First-principles data

At the r2SCAN meta-GGA level, CaZn₅Al₂ (Immm) shows an avg. Bader charge (Ca) of 1.39 e, an avg. Bader charge (Zn) of -0.59 e and an avg. Bader charge (Al) of 0.79 e. At the r2SCAN+U level, GdFeO3-type YVO₃ shows an avg. Bader charge (Y) of 2.23 e, an avg. Bader charge (V) of 1.92 e and an avg. Bader charge (O) of -1.38 e. According to r2SCAN meta-GGA, Y₃Au₂Zn (P4/mmm) has an avg. Bader charge (Y) of 1.65 e, an avg. Bader charge (Au) of -1.79 e and an avg. Bader charge (Zn) of -1.38 e. At the r2SCAN meta-GGA level, TaMo₃B₂C₂ (Amm2) shows an avg. Bader charge (Ta) of 1.91 e, an avg. Bader charge (Mo) of 1.00 e, an avg. Bader charge (B) of -0.76 e and an avg. Bader charge (C) of -1.70 e. At the r2SCAN meta-GGA level, ScCoIrAl (F4̄3m) shows an avg. Bader charge (Sc) of 1.54 e, an avg. Bader charge (Co) of -0.67 e, an avg. Bader charge (Ir) of -2.69 e and an avg. Bader charge (Al) of 1.82 e. According to r2SCAN meta-GGA, Ca₃Sn₂O₇ (Cmc2₁) has an avg. Bader charge (Ca) of 1.59 e, an avg. Bader charge (Sn) of 2.55 e and an avg. Bader charge (O) of -1.41 e. At the r2SCAN meta-GGA level, Sc₆NiP₂ (P6̄2m) shows an avg. Bader charge (Sc) of 1.27 e, an avg. Bader charge (Ni) of -3.13 e and an avg. Bader charge (P) of -2.26 e. According to r2SCAN meta-GGA, ScCo₄In (P6₃mc) has an avg. Bader charge (Sc) of 1.52 e, an avg. Bader charge (Co) of -0.40 e and an avg. Bader charge (In) of 0.10 e. At the r2SCAN meta-GGA level, ZrPt₂ (I4/mmm) shows an avg. Bader charge (Zr) of 1.90 e and an avg. Bader charge (Pt) of -0.95 e. At the r2SCAN+rVV10 level, Rb₄GaBr₇ (C2) shows an avg. Bader charge (Rb) of 0.85 e, an avg. Bader charge (Ga) of 1.41 e and an avg. Bader charge (Br) of -0.69 e. According to r2SCAN+rVV10, Li₃NbSe₄ (Pmn2₁) has an avg. Bader charge (Li) of 0.89 e, an avg. Bader charge (Nb) of 1.78 e and an avg. Bader charge (Se) of -1.11 e. According to r2SCAN meta-GGA, Mg₄Ag₃In₂ (C2/m) has an avg. Bader charge (Mg) of 1.51 e, an avg. Bader charge (Ag) of -1.23 e and an avg. Bader charge (In) of -1.16 e.